Simulation summary

* MgIrSn (Pnma): r²SCAN colour parameter L* 73, CIE a* 0.00, CIELAB b* 10, CIELAB chroma C* 10
* SrIrGa (C2/m, no. 12): r²SCAN colour parameter L* 73, CIE a* -1, CIELAB b* -2, CIELAB chroma C* 3
* FeCo$_5$In$_4$ (P4/mmm, no. 123): r²SCAN colour parameter L* 78, CIE a* -4, CIELAB b* 5, CIELAB chroma C* 6
* Mg$_3$Cu$_8$In (P3m1, no. 156): r²SCAN colour parameter L* 86, CIE a* 1, CIELAB b* 3, CIELAB chroma C* 4